First-principles data

Crystal & Symmetry & Case & Functional & Remark & ⁶⁹Ga isotropic hyperfine coupling [MHz] & Axial hyperfine coupling constant b of ⁶⁹Ga (with A∥ = a + 2b) [MHz] \\
\hline
wurtzite GaN & P63mc & Mn on Ga's site next to interstitial Be, charge +2, spin 2, about Cs symmetry, nucleus: Ga with 4 N at 1.94 to 1.98 Å, 3.22 Å from the atom with the most spin & DD-PBE0 on HSE06 geometries & the isotropic part lacks core polarization & 17.8 & 0.88 \\